Calculated properties

melt-quenched amorphous InGaZnO₄ (quench rate 270 K/ps), O atom (bonded to 3 In and 1 Zn; 3.67 Å from the defect) at interstitial H (charge -1; as H on metal; nearest metals Zn at 1.7 Å, In at 1.8 Å, Zn at 2.9 Å, Ga at 3.2 Å and In at 3.4 Å) by r²SCAN (remark: such values missed their lab check; a learned potential made the glass; usually not the lowest form at this charge; includes a lasting rearrangement of the glass) → quadrupole coupling C_Q of ¹⁷O -1.82 MHz, field-gradient asymmetry η 0.38
H-Si(111) surface with each top Si atom singly terminated, etch step (*Si)SiHCl2 + HCl(g) → *SiH + SiHCl3(g) (HCl breaking the last Si-Si back bond), 1.15 nm² cell by r2SCAN+rVV10 (remark: its k-points omit Γ, so the gap may be too wide) → highest occupied level of the slab (before the step, relative to vacuum) -5.31 eV, lowest unoccupied level of the slab (before the step, relative to vacuum) -3.88 eV, highest occupied level of the slab (after the step, with any gaseous product gone, relative to vacuum) -5.05 eV
HfBe5 (P6/mmm), r2SCAN structure by r2SCAN + SOC → mean Fermi velocity 5.39 ×10⁵ m/s
O interstitial in a metal–insulator–metal stack of amorphous Al₂O₃ with Ru(0001) electrodes, 3.5 Å inside the electrode from interface 1, 10.5×10¹³ per cm² by PBEsol (remark: one site in one model; only its sign was checked against measurements) → shift of the electron barrier (positive if the effective work function rises) -0.04 eV
alpha-quartz silica (P3₂21, No. 154), Si-site Al (Al_Si), charge -1, C2 symmetry by r²SCAN → mean distance from Al to 4 O neighbours (for the defect's Al) 1.733 Å, net spin moment 0 μB
tungsten mononitride (WN) (Pm3̄m, No. 221), W-site Li (Li_W), rich limits set by the pure elements or spontaneous vacancies, ignoring other compounds by RPBE on r2SCAN geometries (remark: not checked against measurements) → solution energy (W-rich, Li from bulk Li) 1.39 eV, solution energy (N-rich, Li from bulk Li) 0.91 eV
the second intermediate in the aqueous cleavage of the Si-Si bond of Si(SiH3)(SnH3)(OH)-SiH3 (a cluster model of SiGeSn) by OH⁻, 3 further explicit waters, etchant at 1 mol/L, associative path; at this point: with the bond broken and a new group on the center by B3LYP-D4/C-PCM → Si-Si distance (bond to the leaving group) 4.057 Å
gas-phase reaction CH3C(CH2)NH2 → CH2CCH2 + NH3 by ωB97M(2)//PBE0-D3(BJ) (remark: not checked against measurements) → reaction enthalpy at 298 K 133.8 kJ/mol
Sc-doped wurtzite GaN with Sc on 16.7% of cation sites, (0001) film at +2% biaxial strain, one quasi-random Ga40Sc8N48 cell by LDA (remark: not checked against measurements) → lattice constant a 3.272 Å, lattice constant c 5.075 Å
a free-standing (011) film of 8 cation layers cut from polar orthorhombic (Pca21) Hf0.5Zr0.5O2, polar axis c, Hf and Zr in alternate planes, with 1 × (OH⁻ added on the positive face and H⁺ added on the negative face) per 37 Å² cell by r2SCAN+rVV10 (remark: not checked against measurements) → change from the bulk in the spacing between cation layers 1 and 2 (counted from the polarization's positive face) -21.9 %, change from the bulk in the spacing between cation layers 2 and 3 (counted from the polarization's positive face) 10.3 %, change from the bulk in the spacing between cation layers 3 and 4 (counted from the polarization's positive face) -3.1 %, change from the bulk in the spacing between cation layers 4 and 5 (counted from the polarization's positive face) 2.6 %, change from the bulk in the spacing between cation layers 5 and 6 (counted from the polarization's positive face) -2.3 %, change from the bulk in the spacing between cation layers 6 and 7 (counted from the polarization's positive face) 4.6 %
dissociation step [Ru(SO₄)(H₂O)₅]⁺ = [Ru(SO₄)(OH)(H₂O)₄] + H⁺ (aqueous), ligand, in any protonation state: sulfate by ωB97M-V/SMD//B3LYP-D4 with no outer waters and a literature proton hydration energy (remark: this method missed its lab check; the method's mean absolute error on like measurements is 4.1 log units) → pKa at 25 °C -1.7, standard Gibbs energy of reaction at 25 °C -9.5 kJ/mol
cubic aluminum antimonide, Al-site C (C_Al), charge +1, no free-carrier scattering, 1e20 defects/cm³ by HSE06 (partly with r2SCAN force constants) + T-matrix and Boltzmann transport (remark: the same calculation in r2SCAN missed its lab check on dopants that give free carriers; the defect's scattering is probably a little low) → lattice thermal conductivity at 200 K 46.3 W/(m K), lattice thermal conductivity at 400 K 25.6 W/(m K), lattice thermal conductivity at 600 K 17.9 W/(m K)
a-TiO₂ with an OH site density of 4.1 sites/nm², reaction O-H* + Ru(EtCp)2 → O-Ru(EtCp)* + EtCpH (Ru(EtCp)2 = bis(ethylcyclopentadienyl)ruthenium) at a full inhibitor layer of aniline (bound by aniline + OH* → C6H6N* + H2O; 2.7 per nm²), less one molecule per cell,, 1.46 nm² cell by r2SCAN+rVV10 (remark: not checked against measurements; one patch of a glass that a learned potential made) → reaction energy (from the separated reactants to the adsorbed products) -0.43 eV
the gas-phase reaction Ba(acac)2 → Ba(acac) + acac, acac: acetylacetonato by r2SCAN-D4//PBE0-D3(BJ) (remark: not checked against measurements) → bond dissociation enthalpy at 298 K 462.2 kJ/mol
Cl substituting for Ti at the coincidence interface of C54 TiSi2(001) with bcc Ta(110), substituting for Ti 0.9 Å from the interface plane, one solute atom per 1.18 nm², matched at 6:15 surface cells, rotated by 10.7°, Ta strained by 1.6% and 0.2%, with a the shortest axis and c the longest by r²SCAN (remark: not checked against measurements; an idealized interface, with no sites tried inside the Ta) → segregation energy from a substitutional site in bulk TiSi2 (negative if bound) -2.83 eV
wurtzite GaN (P63mc), F on N's site next to a vacancy of Ga, charge -1, atom: N with 3 Ga at 1.85 to 1.86 Å, 2.1 Å from the defect by r²SCAN → Bader charge of N (ground state) -1.58 e, change in the Bader charge of N (from the perfect crystal) 0.03 e
bare Ru(0001), surface Ru atom (bonded to 9 Ru, and to O and C of the adsorbate; level with the adsorbate-free surface's top heavy atom; one of 2 alike) beside intact adsorbed RuCpEt(CO)2, coverage 0.99 per nm² by r2SCAN on r2SCAN+rVV10 geometries (remark: at best metastable, as a reacted form is lower) → Bader charge of Ru (ground state) 0.17 e, Bader charge of Ru (with the core hole, counting its charge) -0.13 e, range of the initial-state Ru 3d5/2 shifts over the like atoms (highest less lowest) 0.05 eV
BSG oxide with a 4:15 B-to-Si atomic ratio (simulation cell Si₃₀B₈O₇₂), reaction Si-O + H2O → Si-OH + H-O of one molecule with one Si-O bond, at one 1.63 Å bond picked for a low transition state and for a low product, with the attacked Si bonded to 4 O, and the leaving O to 1 B and 1 Si at an angle of 137° to the bond by r2SCAN+rVV10 (remark: the glass is a bond-switching model) → zero-point correction to the energy of the molecule beside the bond before it reacts (relative to the free gas and the empty glass) 0.09 eV, zero-point correction to the transition-state energy (relative to the free gas and the empty glass) 0.03 eV, zero-point correction to the reaction energy (from the free gas and the empty glass) 0.13 eV
clean TiN(100), reaction MoCl5 → MoCl4* + Cl* at a full inhibitor layer of 1,2,4-triazole (bound by triazole → C2H2N3* + ½ H2; 5.6 per nm²), less one molecule per cell,, 1.78 nm² cell by r2SCAN+rVV10 (remark: not checked against measurements; from a constrained structure, not a true saddle) → transition-state energy (relative to the separated reactants) -2.85 eV, shift of the transition-state energy by the inhibitor (inhibited less uninhibited surface, each at its best site) 2.78 eV
bare Cu(111), reaction [C4H9S]* + Hf(NO3)4 → NO3* + [C4H9S]Hf(NO3)3 at a full inhibitor layer of butanethiol (bound by BuSH → C4H9S* + ½ H2; 6.1 per nm²), less one molecule per cell,, 1.48 nm² cell, gas at 10 Pa by transition-state theory on rev-vdW-DF2//r2SCAN+rVV10 (remark: not checked against measurements; from a constrained structure, not a true saddle; the adsorbed precursor is ionized, so this holds only at about one per cell; the products lie above the transition state; with estimated vibrations) → log10 of the rate constant of the reaction from the adsorbed state in s⁻¹ (250 °C) -11.5
model native oxide of Cu: Cu₂O(100), bridging OH coverage 5.6 per nm², reaction O-H* + HfCp(OMe)3 → O-Hf(C5H5)(OMe)2* + MeOH (HfCp(OMe)3 = (cyclopentadienyl)trimethoxohafnium), 1.43 nm² cell by r2SCAN+rVV10 → H-O distance at the transition state (a bond that the reaction forms) 1.21 Å, Hf-O distance at the transition state (a bond that the reaction forms) 2.19 Å, O-H distance at the transition state (a bond that the reaction breaks) 1.21 Å, Hf-O distance at the transition state (a bond that the reaction breaks) 2.17 Å, lower bound on the transition state's imaginary frequency 888 cm-1, zero-point correction to the transition-state energy (relative to the separated reactants) -0.05 eV
gas-phase reaction Si(NMe2)3(OtBu) → Si(NMe2)3(OH) + Me2C=CH2 by transition-state theory on r2SCAN-D4//PBE0-D3(BJ) (remark: not checked against measurements) → log10 of the high-pressure rate constant in s⁻¹ (200 °C) -9.7, log10 of the high-pressure rate constant in s⁻¹ (300 °C) -5.6, log10 of the high-pressure rate constant in s⁻¹ (400 °C) -2.7
ordered inverse spinel zinc orthostannate (P4₁22, No. 91), Mg in an interstitial position (Mgᵢ) by r²SCAN (remark: the guest may have taken a host atom's site) → Bader charge of the Mg atom (defect charge +2) 1.75 e
Si0.5Ge0.5(100)-(2×1), with one F on each dimer atom, etch step F(g) → F (on its neighbour Si), with the surface's Si-Si parted (the first reaction of F• near the Ge-Si dimer bond of (*Ge)2(*SiF)GeF), 1.22 nm² cell by HSE06-D3(BJ)//r2SCAN+rVV10 (remark: this method missed its lab check on barriers; a barrierless path may exist; a lower path may exist; a structure isn't fully relaxed; another bond may react more easily; its electronic state is in doubt; one random arrangement of the alloy; semilocal DFT tends to lower or remove radicals' barriers; the etchant has already bound at the start; the saddle covers only part of the step; the saddle may be that of another motion) → reverse barrier 1.12 eV
isolated neutral Si–Hf atom pair, lowest electronic state found, relative to the separate atoms by scalar-relativistic Hartree-Fock (remark: not checked against measurements; lacks spin-orbit coupling, which matters here) → interaction energy (0.9 Å apart) 188.3 eV, interaction energy (1 Å apart) 122.3 eV, interaction energy (1.1 Å apart) 79.25 eV, interaction energy (1.2 Å apart) 51.53 eV, interaction energy (1.3 Å apart) 33.97 eV, interaction energy (1.4 Å apart) 22.77 eV
corundum (alumina), Al-site Rh (Rh_Al), net spin 2 μB at charge -2 and 1 μB at charge -3 by DD-r2SCAN (remark: one charge is never the lowest (negative U); a lower electronic state was found; such values missed their lab check) → relaxation energy (charge -2, from the geometry of charge -3) 2.99 eV, relaxation energy (charge -3, from the geometry of charge -2) 2.11 eV
Ni₂Al₃ (P3̄m1, No. 164), random substitution of aluminum by nickel, 3.0 per 100 lattice sites, or 5% of the Al sites by PBEsol → root-mean-square displacement of the atoms from their lattice sites 0.07 Å, largest principal strain against the perfect crystal at equal volume (in any cell, uncertain by up to 2 points) 0.2 %
the aqueous cleavage of the Ge-O bond of GeH3-OH by H3PO4, 3 further explicit waters, etchant at 1 mol/L, associative path by LC-ωPBE-D3(BJ)/SMD//B3LYP-D4 (remark: this method missed its lab check; a structure keeps a stray imaginary mode) → Gibbs energy of the product complex relative to the separated reactants (25 °C) -3.1 kJ/mol
interstitial N at the coincidence interface of Si-terminated CoSi2(111) with bcc Ta(110), most stable site, one solute atom per 1.22 nm², matched at 5:8 surface cells, rotated by 24.7°, Ta strained by 0.5% and -1.5% by r²SCAN (remark: an idealized interface, with no sites tried inside the Ta) → shortest N-Ta distance from the solute 1.99 Å, Bader charge of the N solute -1.72 e, Voronoi volume of the N solute 10.9 Å³
Pd lattice-matched in-plane to an Zr(0001) substrate, 3 monolayers by r2SCAN+rVV10 (remark: the slab's magnetism may be an artefact) → work function 4.85 eV, shortest distance from the first layer to substrate Zr 2.70 Å, magnitude of the top layer's Hirshfeld spin moment per atom 0.41 μB, top layer's d-band centre relative to the Fermi level -1.58 eV
the reaction SiH3I* → SiH3* + I* on Ni-terminated δ-Ni2Si(100) (axes b < a < c) by r2SCAN+rVV10//rev-vdW-DF2 (remark: the same calculation in rev-vdW-DF2 missed its lab check; it probably has a faster way to split) → activation barrier from the adsorbed reactant 0.32 eV, energy of the transition state relative to the gas-phase reactant -2.29 eV
H3SiNMe2 adsorbed on the clean Ir(111) surface, coverage 0.98 per nm², reacted: split into SiC2H6N (on Ir) and 3 × H (on Ir), 3 Si-H bonds opened by rev-vdW-DF2 (remark: the same calculation in r2SCAN+rVV10 missed its lab check) → reactive adsorption energy from the gas (negative if exothermic) -3.63 eV